1. Co$_{2}$MnSn(110)/AlAs(110) junction: r2SCAN+rVV10 (remark: this method failed a lab check: work of separation) ideal work of separation 1.98 J/m2